Calculated properties

r2SCAN meta-GGA run on Ba2Cu2CoO2S2 [I4/mmm] finished: crystallographic density Dx = 5.95 g/cm3, ΔE vs. competing phases = 90 meV/atom, cohesion energy = 4.67 eV/atom
r2SCAN meta-GGA run on CaRu3Ge2 [P6/mmm], no spin finished: average volume per atom = 17.0 Å^3/atom